Crystal	Space group	Case	Functional	Remark	Result
Ga2TiO5	Pnnm	-	r2SCAN meta-GGA	-	density 4.37 g/cm³; energy above competing phases 89 meV/atom; cohesive energy 5.53 eV/atom
Ba8W16SiO51(TeO3)7	Cm, no. 8	-	r2SCAN meta-GGA	-	density 6.62 g/cm³; energy above competing phases 18 meV/atom; cohesive energy 5.87 eV/atom
In2MoO6	P321, no. 150	-	HSE06 hybrid DFT	-	theoretical band gap 3.39 eV
Ta5NbC6	C2/m, no. 12	-	r2SCAN meta-GGA	-	bulk modulus 335 GPa
InGa3As4	I-42m	(102) surface	r2SCAN meta-GGA	on (102), with the saddle 0.07 eV below the gas	barrier to splitting gaseous H2O in r2SCAN 0.00 eV
CaNi3ZnAl	P-6m2, no. 187	-	DFT-LDA	-	magnetic moment 0.00 μB per atom
Li3WO4	P2/c, no. 13	-	HSE06 hybrid DFT	-	theoretical band gap 1.10 eV
Lu2NiIn2Sn4	Cmmm, no. 65	-	r2SCAN meta-GGA	-	bulk modulus 70 GPa